According to r2SCAN meta-GGA, Fe4Pt5Ag (#123) has an average QTAIM charge of Fe of 0.81 e, an average QTAIM charge of Pt of -0.69 e and an average QTAIM charge of Ag of 0.20 e. At the r2SCAN meta-GGA level, Y2Pt3Zn (P63/mmc) shows an average QTAIM charge of Y of 1.70 e, an average QTAIM charge of Pt of -1.21 e and an average QTAIM charge of Zn of 0.22 e. According to r2SCAN+U, FePtGaO6 (P-31c) has an average QTAIM charge of Fe of 1.98 e, an average QTAIM charge of Pt of 1.92 e, an average QTAIM charge of Ga of 2.02 e and an average QTAIM charge of O of -0.99 e. At the r2SCAN meta-GGA level, Ta4V2Si3C3 (#15) shows an average QTAIM charge of Ta of 1.49 e, an average QTAIM charge of V of 1.22 e, an average QTAIM charge of Si of -0.90 e and an average QTAIM charge of C of -1.90 e. According to r2SCAN+U+rVV10, C8H13BaCoNO10 (P-1) has an average QTAIM charge of Ba of 1.72 e, an average QTAIM charge of Co of 1.41 e, an average QTAIM charge of C of 0.96 e, an average QTAIM charge of O of -1.28 e, an average QTAIM charge of N of -1.12 e and an average QTAIM charge of H of 0.24 e. At the r2SCAN meta-GGA level, Zr2Co3Si (#194) shows an average QTAIM charge of Zr of 1.45 e, an average QTAIM charge of Co of -0.82 e and an average QTAIM charge of Si of -0.44 e. At the r2SCAN meta-GGA level, Sc3Pt2Sn3 (#189) shows an average QTAIM charge of Sc of 1.59 e, an average QTAIM charge of Pt of -1.76 e and an average QTAIM charge of Sn of -0.42 e. According to r2SCAN+rVV10, C19H11F3FeO4 (#2) has an average QTAIM charge of Fe of 0.95 e, an average QTAIM charge of H of 0.07 e, an average QTAIM charge of C of 0.26 e, an average QTAIM charge of O of -1.18 e and an average QTAIM charge of F of -0.68 e.